DFT results

- Ba2ReO3N (#63): r2SCAN density 8.07 g/cm³, energy above competing phases -12 meV/atom, cohesive energy 5.73 eV/atom, states at Fermi level 0.32 per eV per atom
- Mn2Co5Sn (#123): r2SCAN density 8.69 g/cm³, energy above competing phases 14 meV/atom, cohesive energy 4.28 eV/atom, states at Fermi level 0.21 per eV per atom
- IrPtSnSiSb (#1): r2SCAN+rVV10 density 11.33 g/cm³, energy above competing phases 39 meV/atom, cohesive energy 5.51 eV/atom, states at Fermi level 0.24 per eV per atom
- BeH(BH4) (#24): r2SCAN density 0.68 g/cm³, energy above competing phases 19 meV/atom, cohesive energy 3.20 eV/atom
- Y3InN4 (Pmn21): r2SCAN density 6.08 g/cm³, energy above competing phases 27 meV/atom, cohesive energy 5.71 eV/atom, states at Fermi level 0.00 per eV per atom
- AlBPN (#160): r2SCAN density 2.99 g/cm³, energy above competing phases 189 meV/atom, cohesive energy 5.36 eV/atom
- NaMoRe2O6 (#2): r2SCAN+rVV10 density 7.85 g/cm³, energy above competing phases 71 meV/atom, cohesive energy 5.83 eV/atom
- CsTiF3 (#187): r2SCAN density 4.41 g/cm³, energy above competing phases 144 meV/atom, cohesive energy 4.68 eV/atom
- Sr2ScO3 (P4/nmm): r2SCAN density 4.02 g/cm³, energy above competing phases 9 meV/atom, cohesive energy 5.80 eV/atom, states at Fermi level 0.20 per eV per atom
- MnHf2TaN5 (C2/m): r2SCAN density 11.15 g/cm³, energy above competing phases 28 meV/atom, cohesive energy 6.75 eV/atom, states at Fermi level 0.12 per eV per atom
- RbSr2AsI2 (#187): r2SCAN density 4.09 g/cm³, energy above competing phases 163 meV/atom, cohesive energy 3.17 eV/atom
- Ba3Zn3Bi4 (#52): r2SCAN density 6.95 g/cm³, energy above competing phases 72 meV/atom, cohesive energy 2.62 eV/atom, states at Fermi level 0.01 per eV per atom
- Fe2Ga2Te5 (#59): r2SCAN+rVV10 density 5.62 g/cm³, cohesive energy 3.34 eV/atom, states at Fermi level 0.504 per eV per atom
- Sr2ZnGeS5 (#14): r2SCAN density 3.56 g/cm³, energy above competing phases 10 meV/atom, cohesive energy 4.12 eV/atom
- Ni3Fe2GeO11 (#160): r2SCAN+U density 4.78 g/cm³
- ZnSn2Sb2 (#74): r2SCAN+rVV10 density 5.70 g/cm³, energy above competing phases 30 meV/atom, cohesive energy 2.88 eV/atom, states at Fermi level 0.06 per eV per atom
- Ba2WPN5 (P-1): r2SCAN density 5.66 g/cm³, cohesive energy 5.33 eV/atom
- PdCrSe3 (#148): r2SCAN+rVV10 density 6.47 g/cm³, cohesive energy 3.80 eV/atom, states at Fermi level 0.431 per eV per atom
- Be2CON2 (#42): r2SCAN+rVV10 density 2.46 g/cm³, energy above competing phases 28 meV/atom, cohesive energy 6.06 eV/atom
- Bi2CdSe4 (#166): r2SCAN+rVV10 density 7.38 g/cm³, cohesive energy 2.98 eV/atom
- Y2AgNiO5 (#143): r2SCAN+U density 5.87 g/cm³, energy above competing phases 62 meV/atom, states at Fermi level 0.09 per eV per atom
- ZrVZn (#115): r2SCAN density 6.85 g/cm³, energy above competing phases 36 meV/atom, cohesive energy 4.12 eV/atom, states at Fermi level 0.73 per eV per atom
- LiHfMnH6 (F-43m): r2SCAN density 6.58 g/cm³, energy above competing phases -78 meV/atom, cohesive energy 3.22 eV/atom
- CaRu2O5 (#15): r2SCAN density 6.18 g/cm³, energy above competing phases 84 meV/atom, cohesive energy 5.27 eV/atom
- Sc2CrFeC4 (#187): r2SCAN density 4.89 g/cm³, energy above competing phases 49 meV/atom, cohesive energy 6.16 eV/atom, states at Fermi level 0.35 per eV per atom
- Al2VO4 (#28): r2SCAN+U density 4.18 g/cm³
- ZrTiWO7 (P21/c): r2SCAN+rVV10 density 6.29 g/cm³, cohesive energy 6.97 eV/atom
- BaHgO2 (#140): r2SCAN density 8.20 g/cm³, energy above competing phases 68 meV/atom, cohesive energy 3.76 eV/atom
- BaNdCo2 (R3m): r2SCAN density 5.79 g/cm³, states at Fermi level 0.513 per eV per atom
- Ta2B2C (#187): r2SCAN density 13.09 g/cm³, energy above competing phases 10 meV/atom, cohesive energy 7.90 eV/atom, states at Fermi level 0.08 per eV per atom
- MgBeO2 (#36): r2SCAN density 3.22 g/cm³, energy above competing phases 110 meV/atom, cohesive energy 5.66 eV/atom
- MgNb2O6 (#60), spin polarisation off: r2SCAN density 5.02 g/cm³, cohesive energy 6.47 eV/atom; vs experimental value: MgNb2O6 (magnocolumbite, Pbcn): density = 4.99 g/cm³